Simulation summary

Q: What does r2SCAN+D3(BJ) give for Cs3AuI2 [I4/mmm, tetragonal]?
A: The lowest q = 0 optical phonon frequency ν_opt (minus sign if imaginary) is 14.07 cm^-1, the mean electronic dielectric constant ε_∞ is 2.936, the zero-frequency electronic refractive index (directional average) is 1.714 and the refractive index difference n_e − n_o is -0.003.

Task: estimate the PBEsol+SOC result for HfMo3 [P4/mmm, tetragonal].
Answer: average DOS within approximately ±0.2 eV of the Fermi level 0.736 states/eV per atom and average Fermi velocity 5.937 10⁵ m/s

Task: estimate the SCAN+rVV10 result for KNaCdS2 [I-4m2, tetragonal].
Answer: harmonic mean of the directional hole effective masses 0.765 m_0

Task: estimate the HSE result for MgZn2N2 [P-3m1] (-1% biaxial strain in the (0001) plane).
Answer: calculated lowest direct bandgap 1.443 eV